According to PBE, hcp Cu (P63/mmc) (-2% biaxial strain in the (0001) plane) (remark: without LO-TO splitting) has an ω_max(Γ) of 244 cm-1.
At the PBEsol level, HgPt₃ (Pm3̄m) (biaxially strained by +1.6% in the (111) plane, cell otherwise fixed) (remark: without LO-TO splitting) shows an ω_max(Γ) of 163 cm-1.